We ran DFT (r2SCAN) on Sr3Pd4In7 (#12) and found that its ρλ product along the least favorable axis is 33.0 ×10⁻¹⁶ Ω m².

We ran DFT (r2SCAN) on Cr3FeP4 (#6) and found that its ρλ product along the least favorable axis is 49.5 ×10⁻¹⁶ Ω m² and its spin polarization P of the electric current is 7 %.

We ran DFT (r2SCAN) on Y3RhPt2GaSn2 (Amm2) and found that its ρλ product along the least favorable axis is 29.5 ×10⁻¹⁶ Ω m².

When Y4IrTe2Se (#10) is calculated with r2SCAN+rVV10, the ρλ product along the least favorable axis is 80.8 ×10⁻¹⁶ Ω m².

We ran DFT (r2SCAN) on TiNb14Cr (#65) and found that its ρλ product along the least favorable axis is 10.7 ×10⁻¹⁶ Ω m² and its spin polarization P of the electric current is -10 %.

We ran DFT (r2SCAN) on Sc2AgAl8 (#123) and found that its ρλ product along the least favorable axis is 25.6 ×10⁻¹⁶ Ω m².

When YV6Sn4Ge2 (P6/mmm) is calculated with DFT (r2SCAN), the ρλ product along the least favorable axis is 41.8 ×10⁻¹⁶ Ω m² and the spin polarization P of the electric current is -20 %.

When Ba2Sb2As (#71) is calculated with r2SCAN+rVV10, the ρλ product along the least favorable axis is 745 ×10⁻¹⁶ Ω m².

When Sc4ZnSnN2 (#187) is calculated with DFT (r2SCAN), the ρλ product along the least favorable axis is 69.2 ×10⁻¹⁶ Ω m².

We ran DFT (r2SCAN) on Ni6AuZn2 (#12) and found that its ρλ product along the least favorable axis is 11.9 ×10⁻¹⁶ Ω m² and its spin polarization P of the electric current is 66 %.

We ran DFT (r2SCAN) on Hf5NbIn2 (#139) and found that its ρλ product along the least favorable axis is 20.9 ×10⁻¹⁶ Ω m².

When TiTa2W2Mo4 (#12) is calculated with DFT (r2SCAN), the ρλ product along the least favorable axis is 12.7 ×10⁻¹⁶ Ω m².